At the r2SCAN level, AuSb<sub>2</sub>Se [Pmmm, orthorhombic] shows an average QTAIM atomic volume of Au of 24.6 Å³, an average QTAIM atomic volume of Sb of 23.3 Å³ and an average QTAIM atomic volume of Se of 24.2 Å³.
According to r2SCAN+rVV10, Rb<sub>2</sub>UO<sub>2</sub>I<sub>4</sub> [C2/m, monoclinic] has an average QTAIM atomic volume of Rb of 29.9 Å³, an average QTAIM atomic volume of U of 17.9 Å³, an average QTAIM atomic volume of O of 20.6 Å³ and an average QTAIM atomic volume of I of 52.5 Å³.
At the r2SCAN+U+rVV10 level, Rb2NaCrBr6 [Fm-3m] shows an average QTAIM atomic volume of Rb of 29.7 Å³, an average QTAIM atomic volume of Na of 8.8 Å³, an average QTAIM atomic volume of Cr of 10.0 Å³ and an average QTAIM atomic volume of Br of 37.4 Å³.
According to r2SCAN, La<sub>6</sub>Ga<sub>2</sub>N [C2/m, monoclinic] has an average QTAIM atomic volume of La of 27.4 Å³, an average QTAIM atomic volume of Ga of 38.3 Å³ and an average QTAIM atomic volume of N of 13.5 Å³.
At the r2SCAN level, Cs2KRuF6 [Fm-3m] shows an average QTAIM atomic volume of Cs of 34.0 Å³, an average QTAIM atomic volume of K of 17.7 Å³, an average QTAIM atomic volume of Ru of 12.0 Å³ and an average QTAIM atomic volume of F of 15.1 Å³.
At the r2SCAN+rVV10 level, ordered Ba<sub>0.25</sub>Sr<sub>0.75</sub>Cl<sub>2</sub> [I4/mmm, tetragonal] shows an average QTAIM atomic volume of Ba of 25.7 Å³, an average QTAIM atomic volume of Sr of 18.8 Å³ and an average QTAIM atomic volume of Cl of 32.1 Å³.
According to r2SCAN, BaSi [Cmcm, orthorhombic] has an average QTAIM atomic volume of Ba of 30.8 Å³ and an average QTAIM atomic volume of Si of 32.5 Å³.
According to r2SCAN, Sr2CaUN4 [P2/m] has an average QTAIM atomic volume of Sr of 17.5 Å³, an average QTAIM atomic volume of Ca of 12.2 Å³, an average QTAIM atomic volume of U of 15.9 Å³ and an average QTAIM atomic volume of N of 16.8 Å³.